hydroxylated wurtzite ZnO(101̄0) with 3.0 terminal OH, 3.0 bridging OH and 3.0 H₂O per nm², F atom (in F5W; bonded to W) of the adsorbed product of the step O-H* + WF6 → O-WF5* + HF, surface coverage 0.75 nm⁻² by r²SCAN on r²SCAN+rVV10 geometries (remark: the product may have lower forms) -> Bader charge of F (ground state) -0.63 e
fluorinated monoclinic HfO2(001), with 7.6 bridging F per nm², F atom (bonded to Hf of the surface; F-surface Hf 1.90 Å) of reacted NF3 (split into NO (with O from the slab, with no bond to the surface) and 3 × F (on Hf)), coverage 0.95 per nm² by r²SCAN on r²SCAN+rVV10 geometries (remark: one of several forms of this termination; the surface is metastable, as it has a lower form; other products may be lower) -> Bader charge of F (ground state) -0.68 e, Bader charge of F (with the core hole, counting its charge) 0.05 e, adsorbate's gain of Bader electrons with the core hole (which overstates the charge transfer) 0.29